Within GGA-PBEsol, a (100)-oriented surface of BaPdSn₃ in I4mm (film thickness 4.9 Å) is found to have an electron work function of 3.86 eV.
A film with its surfaces parallel to the (110) planes of Y₈RuCu₂ (thickness t ≈ 10 Å (ordered-cell indices), Lu substitution at the outermost Y sites) was studied in HSE (remark: doubtful), where its electron work function equals 2.93 eV.
A (100)-oriented surface of NiAuSn₂ in Pmmn (film thickness 7.7 Å) was studied in GGA-PBEsol, where its electron work function equals 4.43 eV.
Within GGA-PBEsol, a (100)-oriented surface of Ag₈In in I4/mmm (film thickness 4.3 Å) (remark: doubtful) is found to have an electron work function of 4.31 eV.